Calculations on ZnBeB2O5 (P-1) with r2SCAN+rVV10 yield a formation energy of -2.42 eV atom⁻¹.

With r2SCAN+rVV10, we obtain for AlBiTe$_3$ (R3m, No. 160) a formation energy of -0.34 eV atom⁻¹.